DFT results

MgZnCoF6 (magnesium zinc cobalt fluoride) [#163] by r2SCAN+U => n-type DOS effective mass 27 mₑ, effective conduction band density of states (300 K) 3.4e+21 cm⁻³, energy of the next same-spin conduction band above the lowest conduction band 0.00 eV, ΔE from CBM to opposite-spin CBM 0.22 eV, density-of-states mass md* for holes 41 mₑ, hole effective density of states (Nv) at 300 K 6.6e+21 cm⁻³
Ba3Ga4Ge2 [C2/m] by DFT (r2SCAN) => formation enthalpy -0.6 eV/atom